1. P diffusion along the (11-22)[1-100] symmetric tilt grain boundary in hcp Ru: RPBE (remark: the same calculation in r2SCAN missed its lab check) segregation energy from its most stable site in bulk Ru (negative if bound) -0.61 eV